Calculated properties

compound, system, theory, remark, "core-level Cl 2p3/2 binding energy (from the vacuum level of the adsorbate-free surface, calibrated to one measured line) [eV]"
hydroxylated wurtzite ZnO(0001) (5.6 bridging OH/nm²), "Cl atom (bonded to Zn of the surface) of reacted SiH2Cl2 (split into ClH2Si (on O) and Cl (on Zn)), coverage 0.92 per nm²", PBEsol ΔSCF on r²SCAN+rVV10 geometries, "its lab check passed, but had no case like this; the slab has an unscreened polarization field; the slab's own field lowers the top's lines by roughly 0.2 eV against the substrate's; other products may be lower", 201.58
"bare, unpassivated (101) surface of the anatase polymorph of TiO₂", "Cl atom (in Cl3Si; bonded to Si, and to Ti of the surface; one of 2 alike) of reacted SiCl4 (split into Cl3Si (on O and Ti) and Cl (on Ti)), coverage 0.86 per nm²", r²SCAN ΔSCF on r²SCAN+rVV10 geometries, "its lab check passed, but had no case like this; other products may be lower", 205.62